DFT results

## N on O's site near the interface of amorphous Al2O3 on amorphous InGaZn4O7, 6.4 Å into the amorphous InGaZn4O7 from interface 1, at a site bonded to 1 Ga + 1 In + 2 Zn, Fermi level at the VBM of amorphous InGaZn4O7, against N2 molecules and O2 molecules
HISS results
remark: one site in one model; not checked against measurements
ΔE_f, charge state 0: 4.78 eV
ΔE_f, charge state -1: 6.19 eV

## an O vacancy near the interface of amorphous SiO2 on monolayer MoS2, 7.5 Å into the amorphous SiO2 from interface 1, at a site bonded to 2 Si, Fermi level at the VBM of monolayer MoS2, against O2 molecules
HSE06+D3(BJ) results
remark: one site in one model; includes a wider rearrangement of the stack; not converged with the cell's size; not checked against measurements
ΔE_f, charge state +2: 5.89 eV

## As vacancy near the interface of Al₂O₃ on cation-terminated In₀.₅Ga₀.₅As(001), 4.9 Å into the In0.5Ga0.5As from interface 1, the upper cation-terminated (001) face of In0.5Ga0.5As against Al2O3, at a site bonded to 2 Ga + 2 In, Fermi level at the VBM of In0.5Ga0.5As, against grey As
HISS results
remark: one site in one model; includes a wider rearrangement of the stack; not converged with the cell's size; not checked against measurements
ΔE_f, charge state 0: 3.35 eV

## interstitial H in amorphous In-Ga-Zn oxide (In:Ga:Zn = 1:1:4), mean over 5 sites with 1 In + 2 Zn around the hydroxyl's O, Fermi level at the conduction band minimum, against ½H2
HSE06 hybrid DFT results
remark: a learned potential made the glass; not checked against measurements
ΔE_f (charge +1): -0.67 eV

## CH₃CHOH adsorbed on the Rh(111) surface precovered with 3.0 × 10^14 PF₃/cm², 1.01 nm² surface supercell
rev-vdW-DF2 results
remark: this method missed its lab check on clean surfaces
ΔE_f (vs. CH₄(g), H₂O(g), H₂(g)): 1.13 eV
ΔΔE_ads vs. clean surface (positive = weaker binding): -0.16 eV

## F on O's site in amorphous Ga-Zn oxide (Ga:Zn = 5:1), at an O site originally bonded to Ga at 1.84 Å, Ga at 1.88 Å, Ga at 1.90 Å, Fermi level at the conduction band minimum, against ½F2 and ½O2
HSE06 (relaxed in HSE06) results
remark: a learned potential made the glass; not checked against measurements; one site in one model; includes a lasting rearrangement of the glass
ΔE_f (charge -1): 0.33 eV

## Al(CH₃)₂ on Al/Co-terminated CoAl(110) with 6.6 preadsorbed CO per nm², 0.91 nm² surface supercell
r2SCAN+rVV10//rev-vdW-DF2 results
remark: the same calculation in rev-vdW-DF2 missed its lab check on clean surfaces; the slab's lower magnetic state isn't used
formation energy (reference species: Al(s), CH₄(g), H₂(g)): -0.18 eV

## CF₃C(O)CHC(CF)O on η2-CuAl(001), Al/Cu termination, axes chosen so that b < c < a
optB88-vdW//rev-vdW-DF2 results
remark: the same calculation in rev-vdW-DF2 missed its lab check
formation energy relative to H₂O(g), CH₄(g), HF(g) and H₂(g): 6.31 eV

## OOH adsorbed on Ru(0001) already carrying 5.9 Cl adatoms per square nanometre, 1.02 nm² surface supercell
rev-vdW-DF2 results
remark: this method missed its lab check on clean surfaces; an adsorbed state may be short-lived
formation energy w.r.t. H₂O(g) + H₂(g): 3.15 eV

## Mo(PhEt) adsorbed on Mo(321) precovered with 13.2 O per nm², 1.67 nm² cell, PhEt: ethylbenzene
RPBE//rev-vdW-DF2 results
remark: the same calculation in rev-vdW-DF2 missed its lab check on clean surfaces; the layer has a lower arrangement that the search missed
formation energy (reference species: Mo(s), CH₄(g), H₂(g)): 8.48 eV

## atomic H adsorbed on Ir(111) precovered with 5.0 CH3C per nm², 1.61 nm² cell
RPBE//rev-vdW-DF2 results
remark: the same calculation in rev-vdW-DF2 missed its lab check on clean surfaces
E_form (ref. H₂(g)): -0.27 eV

## SiHI₂(ads) on Mo₃Si(110) with Si termination and a precoverage of 11.8 Si/nm², 1.35 nm² surface supercell
rev-vdW-DF2 results
remark: this method missed its lab check on clean surfaces
ΔE_f (vs. HI(g), SiH₄(g), H₂(g)): -2.46 eV

## Zr on Si's site near the interface of Hf0.5Zr0.5O2/SiO2 on Si(001), 0.6 Å into the amorphous Hf0.5Zr0.5O2 from interface 3, the second interface of SiO2 with Hf0.5Zr0.5O2, at a site bonded to 4 O, Fermi level at the VBM of Si, against hcp Zr and Si
HISS results
remark: one site in one model; a hybrid's energy for a metal is a doubtful reference; not checked against measurements
ΔE_f, charge state 0: -0.49 eV

## O vacancy near the interface of ZrO₂/SiO₂ on the Si(001) substrate, 1.7 Å into the amorphous SiO2 from interface 3, the second interface of SiO2 with ZrO2, at a site bonded to 2 Si, Fermi level at the VBM of Si, against O2 molecules
r2SCAN meta-GGA results
remark: one site in one model; not checked against measurements
ΔE_f, charge state +1: 7.10 eV
ΔE_f, charge state 0: 5.93 eV

## Ga on Si's site near the interface of Si3N4 on the polar faces of GaN, 1.7 Å into the amorphous Si3N4 from interface 1, the Ga face, (0001), of GaN against Si3N4, at a site bonded to 4 N, Fermi level at the VBM of GaN, against α-Ga and Si
r2SCAN meta-GGA results
remark: one site in one model; not checked against measurements
ΔE_f, charge state +1: 3.91 eV
ΔE_f, charge state 0: 3.53 eV
ΔE_f, charge state -1: 3.82 eV

## an O vacancy near the interface of SiO2 on the polar faces of Al0.25Ga0.75N, 5.6 Å into the amorphous SiO2 from interface 1, the metal face, (0001), of Al0.25Ga0.75N against SiO2, at a site bonded to 2 Si, Fermi level at the VBM of Al0.25Ga0.75N, against O2 molecules
HSE06 hybrid DFT results
remark: one site in one model; not converged with the cell's size; not checked against measurements
ΔE_f, charge state +2: 0.68 eV
ΔE_f, charge state +1: 3.47 eV

## F interstitial in amorphous InGaZnO₄ (cooling rate 270 K/ps), site where it relaxes to a fluoride ion in charge state -1, F coordinated to two In atoms at 2.09 and 2.26 Å, E_F at the CBM, relative to ½F₂
HISS results
remark: a learned potential made the glass; not checked against measurements; one site in one model
ΔE_f (charge -1): -4.25 eV

## SiH₃SiH₂* on Si-terminated tetragonal WSi₂(112) with F* preadsorbed at 16.9 nm⁻², 1.24 nm² surface supercell
RPBE//rev-vdW-DF2 results
remark: the same calculation in rev-vdW-DF2 missed its lab check on clean surfaces; the surface itself rearranges; the layer rearranges into a lower form than its reference; may include a further rebuilding of the surface
formation energy w.r.t. SiH₄(g) + H₂(g): 1.61 eV
ΔΔE_ads vs. clean surface (positive = weaker binding): 2.02 eV

## hydrogen interstitial defect in amorphous In-Ga-Sn oxide of metal composition In:Ga:Sn = 4:1:1, site-averaged, Fermi level at the conduction band minimum (n-type limit), ½H₂ reference
HSE06 hybrid DFT results
remark: a learned potential made the glass; not checked against measurements; some of its traps are shallow in r2SCAN, and may ionise in a larger cell
ΔE_f (charge -1): 0.84 eV

## adsorbed CH₃CCHC on Al-terminated Ni₂Al₃(10-11)
r2SCAN+rVV10//rev-vdW-DF2 results
remark: the same calculation in rev-vdW-DF2 missed its lab check
formation energy w.r.t. CH₄(g) + H₂(g): 4.03 eV

## oxygen interstitial defect in amorphous In-Ga-Zn oxide of metal composition In:Ga:Zn = 3:2:1, site hosting a peroxide (O–O) dimer at q = 0, O neighbours In at 2.13, 2.27 Å and O neighbours In at 2.23, 2.25, 2.34 Å, n-type limit with E_F at the CBM, O chemical potential from ½O₂
r2SCAN meta-GGA results
remark: a learned potential made the glass; not checked against measurements, and a related check on crystals missed; one site in one model
ΔE_f (charge -2): -0.81 eV

## Al(acac)(CH3) adsorbed on Al/Cu-terminated θ-CuAl2(101), acac: acetylacetonate
rev-vdW-DF2 results
remark: this method missed its lab check
formation energy relative to Al(s), CH₄(g), H₂O(g) and H₂(g): 2.78 eV

## O vacancy near the interface of m-ZrO₂(001) on a-SiO₂, 0.6 Å into the amorphous SiO2 from interface 2, at a site bonded to 1 Si + 1 Zr, Fermi level at the VBM of monoclinic ZrO2, against O2 molecules
HISS results
remark: one site in one model; not checked against measurements
ΔE_f, charge state +1: 2.02 eV
ΔE_f, charge state 0: 5.92 eV
ΔE_f, charge state -1: 11.60 eV
ΔE_f, charge state -2: 17.97 eV

## H at an interstitial site in amorphous In-Sb oxide (In:Sb = 5:1 at. ratio), site-averaged, Fermi level at the conduction band minimum (n-type limit), ½H₂ reference
DD-PBE0 results
remark: a learned potential made the glass; not checked against measurements; some of its traps are shallow in r2SCAN, and may ionise in a larger cell
ΔE_f (charge -1): 0.21 eV

## O at an interstitial site in amorphous In-Zn oxide (In:Zn = 5:1 at. ratio), site in which it sits as a peroxide ion with charge 0, the two O atoms having In neighbours at 2.19, 2.20, 2.64 Å and at 2.13, 2.29 Å respectively, Fermi level at E_CBM, μ_O = ½E_tot(O₂)
r2SCAN meta-GGA results
remark: a learned potential made the glass; not checked against measurements, and a related check on crystals missed; one site in one model
ΔE_f (charge -2): -0.22 eV

## interstitial H near the interface of pseudomorphic In0.5Ga0.5As on InP(001), 1.1 Å into the InP from interface 1, bonded to 1 P at charge +1, bonded to 2 In at charge -1, Fermi level at the VBM of In0.5Ga0.5As, against H2 molecules
r2SCAN meta-GGA results
remark: one site in one model; not checked against measurements
ΔE_f, charge state 0: 1.60 eV
ΔE_f, charge state -1: 1.88 eV

## SiF(ads) on NbSi₂(10-12) with Si termination and a precoverage of 13.7 Si/nm², 1.53 nm² surface supercell
r2SCAN+rVV10//rev-vdW-DF2 results
remark: the same calculation in rev-vdW-DF2 missed its lab check on clean surfaces; the surface itself rearranges; the layer has a lower arrangement that the search missed
ΔE_f (vs. HF(g), SiH₄(g), H₂(g)): -1.56 eV
ΔΔE_ads vs. clean surface (positive = weaker binding): 0.37 eV

## Hf(MeCp)(CH3) adsorbed on Si-terminated HfSi(210) (axes b < c < a)
optB88-vdW//rev-vdW-DF2 results
remark: the same calculation in rev-vdW-DF2 missed its lab check
formation energy (reference species: Hf(s), CH₄(g), H₂(g)): 4.30 eV

## interstitial H near the interface of amorphous Al2O3 on amorphous Si3N4, 4.6 Å into the amorphous Al2O3 from interface 1, bonded to 1 O at charge +1, bonded to 1 Al at charge -1, Fermi level at the VBM of amorphous Si3N4, against H2 molecules
HSE06 hybrid DFT results
remark: one site in one model; not checked against measurements
ΔE_f, charge state -1: 1.56 eV

## Ti(N(CH3)2)3Cp adsorbed on Si-terminated C54-TiSi2(111) precovered with 8.8 Si per nm², 1.82 nm² surface supercell
RPBE//rev-vdW-DF2 results
remark: the same calculation in rev-vdW-DF2 missed its lab check on clean surfaces; the search may have missed a lower arrangement of the layer
formation energy relative to gas-phase Ti(N(CH₃)₂)3Cp: 0.35 eV
ΔΔE_ads vs. clean surface (positive = weaker binding): -0.13 eV

## nitrogen on the oxygen site near the Al₂O₃/Al₀.₂₅Ga₀.₇₅N(0001) interface, 2.9 Å into the amorphous Al2O3 from interface 2, the N face, (000-1), of Al0.25Ga0.75N against Al2O3, at a site bonded to 3 Al, Fermi level at the VBM of Al0.25Ga0.75N, against N2 molecules and O2 molecules
HISS results
remark: one site in one model; its depth differs with its charge; not checked against measurements
ΔE_f, charge state +1: 5.30 eV

## a P vacancy near the interface of HfO2 on In-terminated InP(001), 2.0 Å into the InP from interface 2, the lower cation-terminated (001) face of InP against HfO2, at a site bonded to 4 In, Fermi level at the VBM of InP, against black P
HISS results
remark: one site in one model; not checked against measurements
ΔE_f, charge state +3: 0.34 eV
ΔE_f, charge state +2: 1.19 eV
ΔE_f, charge state +1: 1.70 eV
ΔE_f, charge state -2: 6.66 eV